First-principles data

Ga4As2O9 (0 1 0) in Pmc2_1 by DFT (r2SCAN) -> specific surface energy 0.65 J m⁻²
LiCd2AlTe4 in I-4, (110) surface by DFT (r2SCAN) -> specific surface energy 0.38 J m⁻²
Pd3LaSi (1 1 1) in P4mm by DFT-PBEsol -> specific surface energy 1.26 J m⁻²
Sn2Sc (22-43) in P6_222 by DFT (r2SCAN) -> specific surface energy 0.82 J m⁻²